Simulation summary

Sc3PdGa5 (P-62m) was studied in PET-MAD-S 1.6 (machine-learned potential), where its K_0 equals 94 GPa.